- Sr2ZrTiO6 in I4/m, N substituting for O (4-fold site), 8.33% N: DFT-PBEsol net spin moment of the cell 1 μB, largest spin moment on one atom 0.458 μB
- Si2N2O in Cmc21, Ga substituting for Si, 1 in 12: BLYP (remark: doubtful) net spin moment of the cell 0.226 μB, largest spin moment on one atom 0.038 μB
- Al2SeS in P-6m2, neutral Al vacancy (next to 1 Al and 3 Se), 32-atom cell: DFT (LDA) (remark: doubtful: the moment doesn't fit the electron count, so bands are partly filled on this k-mesh) net spin moment of the cell 0.556 μB, largest spin moment on one atom 0.021 μB
- InAlS3 in R3c, Ti substituting for In, 1 in 6: DFT-PBE net spin moment of the cell 1 μB, largest spin moment on one atom 0.729 μB